DFT results

Within DD-PBE0 on HSE06 geometries, the yttrium–carbon complex (Y_{Al}–C_{O}) in α-Al2O3 (R-3c) (charge 0, spin 1, about C1 symmetry, nucleus: Al with 5 O at 1.86 to 1.99 Å and 1 C at 1.96 Å, 1.96 Å from the atom with the most spin) (remark: the isotropic part lacks core polarization) is found to have a ²⁷Al isotropic hyperfine coupling constant of 20.1 MHz and a ²⁷Al dipolar hyperfine coupling b (A_∥ = a_iso + 2b) of 4.82 MHz.
The hydrogen–germanium complex (H_{i}–Ge_{Al}) in wurtzite AlN (P6_3mc) (charge -1, spin 1/2, about Cs symmetry, nucleus: Al with 4 N at 1.84 to 1.91 Å, 3.3 Å from the atom with the most spin, mean of 2 alike) was studied in r²SCAN on HSE06 geometries (remark: this charge is never the stable one; rough, as it's sensitive to the k-mesh; the isotropic part lacks core polarization), where its ²⁷Al isotropic hyperfine coupling constant equals -6.23 MHz and its ²⁷Al dipolar hyperfine coupling b (A_∥ = a_iso + 2b) equals -0.38 MHz.